When the strontium calcium vanadium oxide Sr2CaV2O8 [R-3m, #166] is calculated with DFT (r2SCAN), the shear modulus is 34.9 GPa, the Young's modulus is 93.3 GPa, the Poisson ratio is 0.34, the density is 4.14 g/cm³, the hydrostatic bulk modulus is 90.6 GPa and the universal anisotropy index is 0.69.

When HfTi2AlN [P4/mmm] is calculated with DFT (r2SCAN), the field gradient Vzz (N) is 1.67 ×10²¹ V/m², the field gradient's asymmetry (N) is 0.02, the quadrupole coupling size (N) is 0.826 MHz and the highest NQR line (N) is 0.623 MHz.